Simulation summary

Compound & Symmetry & System & Theory & Remark & Result \\
\hline
hexagonal CdSe & P6$_3$mc, No. 186 & wurtzite structure, in shear on (0001) along [2-1-10], other stresses relaxed & HSE06 on r²SCAN geometries & the same calculation in r2SCAN missed its lab check & ideal shear strength (estimated at r2SCAN's peak strain) 2.80 GPa \\
Cl-terminated Si(100)-(2×1), one Cl per dimer atom & - & etch step (*Si)SiCl3 + F(g) → *Si• + SiCl3F(g) (F• breaking the last Si-Si back bond; once the site has reacted with 2 Cl2), 1.18 nm² cell & RPBE//r²SCAN+rVV10 & r2SCAN+rVV10 missed its lab check on barriers; includes the strain of a crowded layer; no saddle was found; semilocal DFT tends to lower or remove radicals' barriers & overall barrier (largest rise from any state to a later one, desorption included) 0.00 eV \\
amorphous phase of In-Ga-Zn-O with 3:2:1 cation stoichiometry & - & Ga atom (bonded to 5 O; 3.48 Å from the defect) at an O vacancy with one H 2.3 Å away (charge -1; as H on metal; the missing O was bonded to 2 In and 2 Ga; the metals nearest to the vacant site are In at 1.8 Å, Ga at 2.2 Å, In at 2.4 Å, Ga at 2.4 Å and In at 2.8 Å) & DFT (r2SCAN) & not checked against measurements; a learned potential made the glass; metals trap two of the electrons, and in HSE06 such forms are almost never as stable as charge +1; without the cell's charged background, about 0.2 eV higher per unit of positive charge; with the core hole its sign may differ & initial-state Ga 1s binding-energy shift (relative to its element's mean in the defect-free film) -0.09 eV; initial-state Ga 1s binding-energy shift (relative to the same atom without the defect) 0.08 eV \\
vacancy-compensated Gd-doped Hf$_{0.5}$Zr$_{0.5}$O$_2$ in the antipolar Pbca structure, 12.5% Gd on cation sites, 3.12% V_O on O sites & - & clamped to the polar phase's (111) plane at +2% biaxial strain, in its own lowest orientation, one quasi-random Hf14Zr14Gd4O62 cell & r²SCAN+rVV10 & - & volume per cation site 34.94 Å³; mean in-plane stress (positive if tensile) 5.4 GPa \\
1T-HfS$_2$ & - & vanadium atom occupying a Hf lattice site & r²SCAN+rVV10 & this charge state isn't settled & distance from the V atom to its nearest neighbour, S (charge -2) 2.50 Å; displacement of the V atom from the lattice site (charge -2) 0.00 Å \\
monoclinic HfO$_2$ & P2$_1$/c, No. 14 & Sc atom occupying a Hf lattice site complexed with a vacant O site, charge 0, spin 1/2, on the O site with 3 Hf at a mean 2.08 Å, about C1 symmetry, nucleus: Hf with 6 O at 2.03 to 2.22 Å, with the most spin & hybrid DFT (HSE06) & - & net spin on the atom (in its Voronoi cell) 0.289 electrons; net s spin on the atom (in its PAW sphere) 0.005 electrons; net p spin on the atom (in its PAW sphere) 0.008 electrons; net d spin on the atom (in its PAW sphere) 0.116 electrons \\
amorphous Ga-Zn oxide (Ga:Zn = 1:2) & - & O atom (bonded to 1 Ga and 3 Zn; 3.13 Å from the defect) at interstitial H (charge -1; as H on metal; nearest metals Zn at 1.6 Å, Zn at 1.7 Å, Zn at 2.9 Å, Zn at 3.1 Å and Ga at 3.2 Å) & HSE06 on r²SCAN geometries & such values missed their lab check; a learned potential made the glass; usually not the lowest form at this charge & quadrupole coupling C_Q of ¹⁷O -2.74 MHz \\
reaction TiCpCl3* → Ti(cyclo[CCHCHCHCH])Cl3* + H* on Al-terminated γ-TiAl(110) precovered with 17.5 Al per nm² & - & 1.37 nm² cell & optB88-vdW//rev-vdW-DF2 & the same calculation in rev-vdW-DF2 missed its lab check on clean surfaces' barriers; the barrier may be too low, as DFT didn't follow the whole path; the saddle is mainly another motion than the bond's breaking; it binds differently on the clean surface & energy of the transition state less that on the clean surface, both relative to the gas -0.25 eV \\
NH$_2$NH on CH$_2$CHCH$_2$-precovered Mo(321) (2.7 CH$_2$CHCH$_2$/nm²) & - & 1.11 nm² cell & rev-vdW-DF2 & - & net Bader charge on the adsorbate -0.47 e; work function change on adsorption -0.43 eV; highest harmonic wavenumber of the adsorbate 3376 cm-1 \\
cubic CdTe & F$\bar{4}$3m, No. 216 & in hydrostatic tension & RPBE & past the first instability in r2SCAN & hydrostatic tensile stress (at 12% mean linear strain) 4.50 GPa; hydrostatic tensile stress (at 14% mean linear strain) 4.55 GPa; hydrostatic tensile stress (at 16% mean linear strain) 4.52 GPa; hydrostatic tensile stress (at 18% mean linear strain) 4.41 GPa \\
gaseous GeCl3(OtBu) & - & name: (tert-butoxy)trichlorogermane & binary-encounter-Bethe (BEB) theory on G0W0 levels//ωB97X-D3(BJ) & not checked against measurements & total electron-impact ionization cross section at 12 eV 0.143 Å²; total electron-impact ionization cross section at 15 eV 2.61 Å²; total electron-impact ionization cross section at 20 eV 8.60 Å²; total electron-impact ionization cross section at 30 eV 17.2 Å²; total electron-impact ionization cross section at 50 eV 24.2 Å²; total electron-impact ionization cross section at 70 eV 25.6 Å² \\
cubic RhAl & Pm$\bar{3}$m, No. 221 & Cr impurity, rich limits set by the pure elements or spontaneous vacancies, ignoring other compounds & RPBE on r²SCAN geometries & the same calculation in r2SCAN missed its lab check & equilibrium activation energy of diffusion by Al vacancies, from its most stable site (Rh-rich) 2.73 eV; equilibrium activation energy of diffusion by Al vacancies, from its most stable site (Al-rich) 5.56 eV \\
the reaction Ir(C2H4)2(Cp)* → Ir(cyclo[CCHCHCHCH])(C2H4)2* + H* on Ir(111) precovered with 3.7 NH per nm² & - & 1.61 nm² cell & rev-vdW-DF2 & this method missed its lab check on clean surfaces' barriers; the layer has a lower arrangement that the search missed; the layer rearranges into a lower form than its reference; the search may have missed a lower arrangement of the layer; any barrier to entering the layer is left out & energy of the transition state relative to the gas-phase reactant -0.58 eV \\
initially bare rutile SnO2(110), after adsorbing 3.1 H per nm² & - & reaction 1/2 H2(g) → H(surface), 1.29 nm² cell & r²SCAN+rVV10 & not checked against measurements; a rebuilt layer, which a real surface needn't reach; electrons probably enter the slab's conduction band, so it's sensitive to the cell and method; sensitive to the slab's thickness & mean reaction energy (from zero up to this coverage) -0.94 eV; mean reaction energy (from 1.6 per nm² up to this coverage) -0.80 eV \\
m-ZrO$_2$ & - & La atom occupying a Zr lattice site complexed with a Sc atom occupying a Zr lattice site, charge -1, spin 1/2, about C1 symmetry, nucleus: Zr with 7 O at 2.03 to 2.35 Å, 3.84 Å from the atom with the most spin & hybrid DFT (HSE06) & this charge is never the stable one; the isotropic part is numerically unsure by about 3 MHz; the isotropic part lacks core polarization & principal ⁹¹Zr hyperfine value (smallest in size) 0.16 MHz; principal ⁹¹Zr hyperfine value (middle in size) 0.29 MHz; principal ⁹¹Zr hyperfine value (largest in size) -6.95 MHz \\
TS1 for Si-N cleavage of SiF$_3$-NHSi(CH$_3$)$_3$ (SiCN cluster model) by aqueous F⁻ & - & 3 further explicit waters, etchant at 1 mol/L, associative path; at this point: Si-F forms & B3LYP-D4/C-PCM & - & Si-N distance (bond to the leaving group) 1.654 Å; magnitude of the imaginary frequency 38 cm-1; Si-F distance (forming bond) 3.129 Å; angle between the forming bond and the bond to the leaving group 65 degrees \\